Calculated properties

[hybrid DFT (HSE06)] V_O + 2H defect close to the β-Ga2O3(-201)/amorphous Al2O3 interface, 3.1 Å into the a-Al2O3 from interface 1 (remark: one site in one model; the passivant doesn't stay bonded at the defect; its depth differs with its charge; this method missed its lab check): (+4/+2) charge transition level above the VBM of β-Ga2O3 = 3.03 eV
[hybrid DFT (HSE06)] N on O's site near the interface of amorphous SiO2 on β-Ga2O3(-201), 3.1 Å into β-Ga2O3 from interface 1 (remark: one site in one model; this method missed its lab check): (+1/0) charge transition level above the VBM of β-Ga2O3 = 1.39 eV, (0/-1) charge transition level above the VBM of β-Ga2O3 = 1.58 eV